Computed values

- NbSn (010) in Cmcm, 10.2 Å film: r2SCAN γ_surf 1.15 J/m²
- Sc4RhPd2Ag in R-3m, (10-10) surface, 4.0 Å film: PBEsol γ_surf 1.53 J/m²
- La3Rh2CuIn3 (10-10) in P-62m, 13.0 Å film: HSEsol (remark: doubtful: it includes the strain energy of another functional's geometry) γ_surf 1.15 J/m²
- SrHgSn (11-20) in P6_3mc, 4.9 Å film: HSE03 (remark: doubtful: it includes the strain energy of another functional's geometry) γ_surf 0.70 J/m²
- BeZn3S4 (100) in I-42m, 13.1 Å film: LDA (remark: doubtful: it includes the strain energy of another functional's geometry) γ_surf 1.70 J/m²
- Ti8Si in I4/mmm, (100) surface, 4.3 Å film: PET-OMat-S (machine-learned potential) γ_surf 1.85 J/m²
- InAl3P4 (010) in Cm, 5.9 Å film: r2SCAN γ_surf 0.90 J/m²
- RuIr4Co3 (110) in P4/mmm, 9.3 Å film: r²SCAN+rVV10 (remark: doubtful: it includes the strain energy of another functional's geometry) γ_surf 3.21 J/m²
- ScAl2 (10-10) in P6_3/mmc, 13.8 Å film: r²SCAN+rVV10 γ_surf 1.57 J/m²
- Ca2LaZn2Ga2 in R-3m, (11-20) surface, 6.6 Å film: HSE06 (remark: doubtful: it includes the strain energy of another functional's geometry) γ_surf 0.98 J/m²
- Li2ZnSiS4 (100) in I-4, 5.5 Å film: r2SCAN γ_surf 0.58 J/m²
- InGa4AsSb4 (100) in Imm2, 4.3 Å film: PET-MAD-S 1.6 (machine-learned potential) γ_surf 0.47 J/m²
- MoRu4Al3 (100) in I4/mmm, 10.6 Å film: HSE06 (remark: doubtful: it includes the strain energy of another functional's geometry) γ_surf 2.82 J/m²
- LiP in P21/c, (010) surface, 4.9 Å film: r2SCAN γ_surf 0.60 J/m²
- BaFeRhAs2 (100) in I-4m2, 4.0 Å film: HSE12 (remark: doubtful: it includes the strain energy of another functional's geometry) γ_surf 0.27 J/m²
- Sc2AlN3 (100) in P2_1/m, 16.0 Å film: MS0 (remark: doubtful: it includes the strain energy of another functional's geometry) γ_surf 3.86 J/m²